{"formula": "Pr2Ta2O7Cl2", "sg": "C2/m, No. 12", "case": "T = 300 K", "xc": "r2SCAN", "κL ∥ a (within one 100 nm grain) [W/m-K]": 2.9, "κL along b in a single 100 nm grain [W/m-K]": 8.5, "c-axis lattice thermal conductivity of a single 100 nm grain [W/m-K]": 2.8}
{"formula": "Ca2MnGeO6", "sg": "P21/c", "xc": "r2SCAN+U", "remark": "without LO-TO splitting", "highest Γ-point phonon frequency [cm-1]": 776}
{"formula": "FeNbF6", "sg": "P-1, No. 2", "xc": "r2SCAN+U", "dν/dP of the highest-wavenumber mode [cm-1/GPa]": -6.6, "Gruneisen parameter of the highest phonon mode": -0.11, "minimum Grüneisen coefficient of vibrational modes with wavenumbers of at least 50 cm-1": -1.2, "elastic bulk modulus [GPa]": 11}
{"formula": "TlEr2Cu3S5", "sg": "Cmcm, No. 63", "xc": "r2SCAN", "static dielectric constant": 18.8}
{"formula": "BaSnS3", "sg": "Pnma, No. 62", "xc": "HSE06", "optical dielectric constant": 6.48, "index of refraction (n)": 2.54, "linear birefringence": 0.191, "sub-bandgap reflectance": 0.190, "αel [Å³ per formula unit]": 18.8}
{"formula": "AgFeO2", "sg": "C2/c, No. 15", "xc": "r2SCAN+U", "first moment of the normalized silver partial phonon density of states [cm-1]": 121, "first moment of the normalized iron partial phonon density of states [cm-1]": 231, "first moment of the normalized oxygen partial phonon density of states [cm-1]": 413}
{"formula": "BaGa4O7", "sg": "P63/m, No. 176", "xc": "r2SCAN", "mass-specific heat capacity at 300 K [J/(g K)]": 0.438}
{"formula": "LiCoAs", "sg": "P4/nmm, No. 129", "xc": "r2SCAN", "highest lattice vibrational frequency [cm-1]": 361, "centroid of the phonon DOS [cm-1]": 226, "Debye temperature from the first moment of the phonon density of states [K]": 434, "largest phonon DOS gap [cm-1]": 0, "zero-point vibrational energy (ZPVE) [meV atom⁻¹]": 42.1, "specific heat at constant volume at 298 K [J/(g K)]": 0.477}
{"formula": "AlB2-type CrB2", "sg": "P6/mmm, No. 191", "case": "T = 600 K", "xc": "r2SCAN", "third- to second-order force ratio F3/F2 in percent at classical thermal displacements": 19, "four-phonon share of heat-carrying phonon scattering in per cent": 11, "Wigner coherence term as a percentage of total κL": 0.00}
{"formula": "Ba2InO3F", "sg": "P4/nmm, No. 129", "xc": "r2SCAN", "specific heat at constant volume at 298 K [J/(g K)]": 0.338}
{"formula": "CaGe(PO4)2", "sg": "C2/c", "case": "electrons", "xc": "HSE06+SOC", "peak thermoelectric power factor per relaxation time at 300 K for a thermopower magnitude of 100 μV/K or more [×10¹⁰ W/(m K² s)]": 3.4, "peak thermoelectric power factor per relaxation time at 600 K for a thermopower magnitude of 100 μV/K or more [×10¹⁰ W/(m K² s)]": 15}
{"formula": "Ba2CuGaS4", "sg": "P21/m, No. 11", "xc": "r2SCAN", "first moment of the normalized barium partial phonon density of states [cm-1]": 84, "first moment of the normalized copper partial phonon density of states [cm-1]": 102, "first moment of the normalized gallium partial phonon density of states [cm-1]": 180, "first moment of the normalized sulfur partial phonon density of states [cm-1]": 213}